Computed values

formula & space group & case & method & E_vac − E_F [eV] \\
\hline
1T'-TaTe2(010) & C2/m, #12 & 5.4 Å film & GGA-PBEsol & 5.08 \\